Simulation summary

PBE+D3(BJ) gives a freestanding sheet of HfSSe in P3m1, #156 (5L) a valence band maximum below the vacuum level of 5.69 eV.

DFT-PBEsol gives HfGeSi₄N₈ in Pm, #6 a ρ_calc of 4.826 g/cc, a mean nearest-neighbour distance of 1.764 Å, a unit-cell parameter a of 7.783 Å, a b-axis lattice constant of 3.014 Å, a lattice constant c of 7.815 Å and a lattice angle β of the conventional cell of 116.8 °.